Calculated properties

SiC₂N₄ [Pn3̄m, no. 224], Ni_C, substituted fraction x = 1/16 by r2SCAN => calculated largest E_g near the Fermi energy 3.419 eV, calculated energy gap between occupied and unoccupied states 1.408 eV
Ca₂CrNbO₆ [P2₁/c, no. 14], Nb_Ca[0], supercell size: 40 atoms by HSE06 (remark: not the ground state) => calculated largest E_g near the Fermi energy 1.847 eV, calculated energy gap between occupied and unoccupied states 1.190 eV, total spin moment m_s of the cell 13 μB, maximum site-projected spin moment 2.575 μB
InCrGaF₆ [C2, no. 5], Inᵢ[0], supercell size: 27 atoms by PBEsol => calculated largest E_g near the Fermi energy 0.465 eV, calculated energy gap between occupied and unoccupied states 0.465 eV
MgAg₂GeS₄ [I4̄, no. 82] by MS0 => calculated largest E_g near the Fermi energy 1.754 eV, calculated energy gap between occupied and unoccupied states 1.754 eV
SnGeSi₂O₈ [P2/m, no. 10], Ga_Sn, substituted fraction x = 1/4 by HSE06 => calculated largest E_g near the Fermi energy 4.660 eV, calculated energy gap between occupied and unoccupied states 0.000 eV
B₃P₂Sb [P3m1, no. 156], B_P[0] (site 4 of 4), supercell size: 48 atoms by HSE06 => calculated largest E_g near the Fermi energy 0.696 eV, calculated energy gap between occupied and unoccupied states 0.000 eV
K₂Li₂SSe [P4mm, no. 99], P_S, substituted fraction x = 1/4 by PBEsol => calculated largest E_g near the Fermi energy 2.085 eV, calculated energy gap between occupied and unoccupied states 0.000 eV
MgMnCr₄Se₈ [I4̄m2, no. 119] by HSE06 => calculated largest E_g near the Fermi energy 1.300 eV, calculated energy gap between occupied and unoccupied states 1.300 eV, maximum site-projected spin moment 4.510 μB
Zn₆SSe₂Te₃ [P3m1, no. 156] by PBE0 => calculated largest E_g near the Fermi energy 2.107 eV, calculated energy gap between occupied and unoccupied states 2.107 eV
Ge7S2Te5 [Cm] by mBEEF => calculated largest E_g near the Fermi energy 0.638 eV, calculated energy gap between occupied and unoccupied states 0.638 eV
Ga₄P₃As [P222₁, no. 17], P_As[0], supercell size: 32 atoms by PBEsol => calculated largest E_g near the Fermi energy 1.334 eV, calculated energy gap between occupied and unoccupied states 1.334 eV [expt.: GaP0.75As0.25 (alloy, F-43m): band gap = 2.12 eV (300 K, indirect, single-crystal epitaxial film, optical measurement)]
silica [Pnnm, no. 58], Ge_Si, substituted fraction x = 1/16 by PBE0 => calculated largest E_g near the Fermi energy 7.969 eV, calculated energy gap between occupied and unoccupied states 7.969 eV [expt.: undoped SiO2 (quartz, P3121): band gap = 9.0 eV (approximate)]